Computed values

free-standing (101) slab of tetragonal (P42/nmc) HfO2 with 6 cation layers, indexed on a 3.6 × 3.6 × 5.2 Å cell, 1×2 cell, bare, doped with 2 Y for Hf and 1 O vacancy per 89 Å² cell, dopants in the middle layers by LDA on r2SCAN+rVV10 geometries (remark: not checked against measurements; the doped film is only metastable) -> solution energy relative to bixbyite Y2O3 and monoclinic HfO2 -0.065 eV per Y, size of the change in the vacuum-level discontinuity caused by doping 0.18 eV
free-standing (101) slab of tetragonal (P42/nmc) ZrO2 with 6 cation layers, indexed to lattice parameters 3.6, 3.6 and 5.2 Å, clean slab, each 45 Å² surface cell containing 1 O vacancy and 2 Y on second-cation-layer Zr sites by one-shot HSE06 on r2SCAN+rVV10 orbitals and geometries (remark: not checked against measurements) -> solution energy relative to bixbyite Y2O3 and monoclinic ZrO2 -0.616 eV per Y